DFT results

Ca2TiMn2O8 [C2/m] | PET-OMat-S+D3(BJ) (machine-learned potential) | volume: 12.0 Å³ per atom
trigonal ordered In0.75Ga0.25Te0.5Se0.5 [P3m1, No. 156], Pb_In defect (next to 1 In and 3 Se), 1-in-12 replacement | PET-MAD-S 1.6+D3(BJ) (machine-learned potential) | substitution energy: 1.15 eV
(100) B31 NiSi surface, 10.2 Å thick film | DFT (PBEsol) | surface energy: 2.42 J/m²
rhombohedral ordered LiTa0.5Nb0.5O3 [R3, No. 146] | MACE-MPA-0 (machine-learned potential) | volume: 11.7 Å³ per atom
monoclinic HfZr2Ti3N6 [C2/m, No. 12] | DFT (PBEsol) | density of states within about 0.4 eV of the Fermi level: 0.377 states/eV per atom
rhombohedral Ca2NI [R-3m, No. 166], V_Ca (q = 0) defect, supercell of 28 atoms | DFT (PBEsol) | mean outward shift of the defect site's first shell of neighbours: 0.257 Å | largest shift of a host atom: 0.258 Å
rhombohedral HfTaCN [R3m, No. 160], V_N (q = 0) defect, 28 atoms per supercell, pure elements as reference | DFT (PBE) (remark: doubtful: it includes the strain energy of another functional's geometry) | defect formation energy: 2.60 eV
orthorhombic Pb3Ti2SnO9 [Cmm2, No. 35], V_Pb (q = 0) defect (site 1 of 2), 30 atoms per supercell, pure elements as reference | SevenNet-l3i5 (machine-learned potential) | defect formation energy: 3.76 eV